{"formula": "MoAlNb2", "sg": "P4/mmm", "xc": "DFT (r2SCAN)", "volume per atom [A^3/atom]": 16.8}
{"formula": "ScAlN2", "sg": "P2/m", "xc": "DFT (r2SCAN)", "volume per atom [A^3/atom]": 9.9}